Computed values

1. GeO2/Ge(110), Ge atom (bonded to 3 Ge at 2.48 to 2.50 Å; 0.0 Å from the defect's centre; 0.5 Å into the Ge from the interface) at a Ge dangling bond (backed by three Ge) (charge -1; 0.5 Å into the Ge from the interface) in a stack: r²SCAN ΔSCF on HSE06 geometries (remark: atoms' shifts narrowly missed their lab check; one small model of the interface) ΔEB(Ge 2p) referenced to the mean EB inside the Ge without the defect -1.11 eV
2. the reaction HCOOH* → HCO* + OH* on Mo(321) precovered with 2.4 (Cp) per nm², 1.67 nm² cell: r²SCAN+rVV10//rev-vdW-DF2 (remark: not checked against measurements; the layer rearranges into a lower form than its reference; the layer has a lower arrangement that the search missed) ΔEr (each adsorbed species calculated separately) -1.73 eV
3. CaF2 (Fm-3m), O on F's site, net spin 1 μB at charge +2 and 0 μB at charge +1: HISS (remark: this method missed its lab check) (2+/1+) charge transition level above the VBM 1.47 eV, (2+/1+) charge transition level below the CBM 9.13 eV
4. the reaction Al(C2H5)3* → Al(C2H5)2* + C2H5* on Al-terminated Ni2Al3(10-11): harmonic transition-state theory on rev-vdW-DF2 (remark: this method missed its lab check on barriers; no saddle, as the path falls straight to the products; a reactant or product has no intact minimum) log10(k_rev/s⁻¹) at 300 °C, per site at unit coverages 6.7
5. clean monoclinic HfO2(-111) slab, C atom (bonded to 3 H and C; one of 3 alike) of intact adsorbed dicobalt hexacarbonyl tert-butylacetylene, surface coverage 0.76 nm⁻²: HSE06 ΔSCF on r²SCAN+rVV10 geometries (remark: not checked against measurements; at best metastable, as a reacted form is lower) core-level C 1s binding-energy shift (relative to C bonded to 3 H and C in gaseous CCTBA) -0.96 eV
6. bare Cu(100) slab, Zn atom (in C2H5Zn; bonded to C, and to 4 Cu of the surface) of the adsorbed product of the step ZnEt2 → ZnEt* + Et*, surface coverage 0.99 nm⁻²: r²SCAN ΔSCF on r²SCAN+rVV10 geometries (remark: its lab check passed, but had no case like this; its calibration, in a metal, may not carry over; the product may have lower forms) Zn 2p3/2 core-level binding energy relative to EF (calibrated against one experimental peak) 1021.13 eV
7. ZnTe (F-43m) with Li on 6.25% of the Zn sites (1.1×10²¹ cm⁻³), periodic array of neutral dopants, at the undoped r2SCAN+rVV10 lattice, no spin-orbit coupling: LAK on r²SCAN geometries (remark: not checked against measurements) shift of the valence band maximum on doping, referenced to the host atomic cores 0.075 eV, Bloch character retained by the valence band edge 98 %, lithium character of the valence band edge 0.5 %, CBM shift upon doping, with host-core alignment 0.152 eV, fraction of spectral weight preserved at the conduction band edge 91 %, lithium character of the conduction band edge 0.2 %
8. polar orthorhombic (Pca21) Hf0.5Zr0.5O2 with La on 3.12% of the cation sites and H on 1.56% of the anion sites, stress-free, one Zr16Hf15LaO63H SQS, monodomain, 1 = long axis, 3 = polarization direction with fluorite as the nonpolar reference: r²SCAN+rVV10 (remark: not checked against measurements) C11 376 GPa, C22 391 GPa, C33 377 GPa, C23 129 GPa, C13 112 GPa, C12 148 GPa